compound	case	theory	remark	⟨d(Cl–cation)⟩ for surface Cl bound to 1 cation [Å]	average net Bader charge of Cl with 1 cation neighbor at the surface [e]	mean bond distance from surface Cl to its 3 nearest-neighbor cations [Å]	avg. Bader charge of surface Cl (CN = 3) [e]	mean bond distance from surface O to its 3 nearest-neighbor cations [Å]	avg. Bader charge of surface O (CN = 3) [e]
C2/m β-Ga<sub>2</sub>O<sub>3</sub> as a free-standing (-201) film of 6 cation layers	(2×1) cell, 1 × (O replaced by 2 Cl) on each face per 45 Å² cell, indexed on a 12.2 × 3.0 × 5.8 Å cell	r²SCAN+rVV10	not checked against measurements	2.12	-0.57	2.45	-0.59	1.88	-1.28